Simulation summary

We ran HSE06 on NaTl2InF6 in Fm-3m and found that its magnetic moment is 0.00 μB/atom.
We ran r2SCAN on CsIr2In6Ga3 in P6/mmm and found that its magnetic moment is 0.00 μB/atom.
When hexagonal SnNiLaH2 in P63/mmc, hexagonal is calculated with r2SCAN, the magnetic moment is 0.00 μB/atom.
When tetragonal In3Ir in P42/mnm, tetragonal is calculated with r2SCAN, the magnetic moment is 0.00 μB/atom.
When tetragonal IrSrSi3 in I4mm, tetragonal is calculated with r2SCAN, the magnetic moment is 0.00 μB/atom.
We ran r2SCAN on SrPdBi in Pnma and found that its magnetic moment is 0.00 μB/atom.
When orthorhombic ZnCdSr4P4 in Pmm2, orthorhombic is calculated with r2SCAN, the magnetic moment is 0.00 μB/atom.
We ran r2SCAN+rVV10 on Ca3Mg2P8 in C2/m and found that its magnetic moment is 0.00 μB/atom.
When monoclinic CoLi2O3 in C2/c, monoclinic is calculated with r2SCAN+U, the magnetic moment is 0.00 μB/atom.
When trigonal AgPd3Li2 in P-3m1, trigonal is calculated with r2SCAN, the magnetic moment is 0.00 μB/atom.
When rhombohedral Si5O25P6 in R-3, rhombohedral is calculated with r2SCAN, the magnetic moment is 0.00 μB/atom.
When trigonal Co2Y3Ca in P3m1, trigonal is calculated with r2SCAN, the magnetic moment is 0.00 μB/atom.
When rhombohedral Sn5Nb3Cs2I in R-3m, rhombohedral is calculated with r2SCAN, the magnetic moment is 0.00 μB/atom.
We ran r2SCAN on CsBF4 in F-43m and found that its magnetic moment is 0.00 μB/atom.
When tetragonal MnKSe2 in I-4m2, tetragonal is calculated with r2SCAN, the magnetic moment is 1.00 μB/atom.
When orthorhombic HgSrSi in Imma, orthorhombic is calculated with r2SCAN, the magnetic moment is 0.00 μB/atom.